First-principles data

When the Σ35 (513)[11-2] symmetric tilt grain boundary in fcc Cu (loaded along the interface normal at 0 K with lateral lattice parameters held, 40-site bicrystal, 4.4 Å narrowest in-plane repeat, 12 Å between GBs, 450 eV cutoff, strain with respect to the clean bicrystal's length) is calculated with r²SCAN (remark: a rearranged structure's, as its atoms slid first), the length of the Cu–Cu bond that lengthens most under the load, at the highest stress is 4.11 Å, the largest inscribed-sphere radius at maximum stress, to the nearest nucleus is 2.2 Å and the maximum interatomic lateral slip at the point of maximum stress is 1.1 Å. When CuZn (#221) ((112)[-1-11] shear loading, all other σij = 0) is calculated with r²SCAN, the Cu–Cu distance for the most elongated Cu–Cu neighbor pair under 6.1% shear strain is 3.041 Å, the Cu–Cu distance for the most elongated Cu–Cu neighbor pair under 6.6% shear strain is 3.051 Å, the Cu–Cu distance for the most elongated Cu–Cu neighbor pair under 7% shear strain is 3.060 Å and the Cu–Cu distance for the most elongated Cu–Cu neighbor pair under 10.5% shear strain is 3.134 Å.